First-principles data

Calculations on $\mathrm{V_{S}}$ in SnAgYS$_{3}$ (Pnma) (Wyckoff 4c, x = 0.39, y = 0.25, z = 0.05, in the chemical potential limit that most favors the defect) with r2SCAN with HSE06 band edges (remark: further charges may be stable) yield a midgap formation energy of 2.26 eV. With r2SCAN with HSE06 band edges, we obtain for $\mathrm{Sb_{Si}}$ in Rh$_{2}$BaSi$_{9}$ (C2/c) (lattice site 4e (0, 0.75, 0.25), growth environment where the defect forms most readily) (remark: further charges may be stable) a midgap formation energy of 1.84 eV. With r2SCAN with HSE06 band edges, we obtain for $\mathrm{Ge_{i}}$ in hexagonal germanium dioxide (Δμ at the growth limit of lowest defect ΔH$_{f}$) (remark: further charges may be stable) a midgap formation energy of 1.33 eV. Calculations on $\mathrm{Ta_{i}}$ in thoreaulite (Ta$_{2}$SnO$_{6}$) (Δμ at the growth limit of lowest defect ΔH$_{f}$) with r2SCAN with HSE06 band edges (remark: further charges may be stable) yield a midgap formation energy of 3.59 eV. With r2SCAN with HSE06 band edges, we obtain for $\mathrm{O_{i}}$ in MoNdO$_{4}$Br (P$\bar{1}$) (Δμ at the growth limit of lowest defect ΔH$_{f}$) (remark: further charges may be stable) a midgap formation energy of 3.28 eV. Calculations on $\mathrm{Ge_{Ca}}$ in K2NiF4-type calcium orthogermanate (Δμ at the growth limit of lowest defect ΔH$_{f}$) with r2SCAN with HSE06 band edges yield a midgap formation energy of 2.33 eV. With r2SCAN with HSE06 band edges, we obtain for Se on S's site in Mg2SeS (P3m1) (in the growth that favours it most) (remark: Its formation energy is below zero at every Fermi level, so either the crystal takes up this defect in bulk, or a competing phase that would limit it isn't listed) a midgap formation energy of -0.11 eV. Calculations on $\mathrm{La_{Sr}}$ in TiMg$_{3}$SrN$_{4}$ (I4$_{1}$/a) (Δμ at the growth limit of lowest defect ΔH$_{f}$) with r2SCAN with HSE06 band edges (remark: further charges may be stable) yield a midgap formation energy of -0.58 eV. Calculations on $\mathrm{Tb_{Pr}}$ in praseodymium oxybromide (PrOBr) (P4/nmm) (Δμ at the growth limit of lowest defect ΔH$_{f}$) with r2SCAN+rVV10 with HSE06 band edges yield a midgap formation energy of 0.18 eV. Calculations on $\mathrm{O_{S}}$ in zinc blende beryllium sulfide (Δμ at the growth limit of lowest defect ΔH$_{f}$) with r2SCAN with HSE06 band edges yield a midgap formation energy of 1.80 eV. Calculations on $\mathrm{Fe_{Ge}}$ in zinc blende GeSi (Δμ at the growth limit of lowest defect ΔH$_{f}$) with r2SCAN with HSE06 band edges (remark: further charges may be stable) yield a midgap formation energy of 3.05 eV. With r2SCAN with HSE06 band edges, we obtain for Li on Zn's site in Mg2CdZnS4 (I-42m) (in the growth that favours it most) a midgap formation energy of 0.30 eV.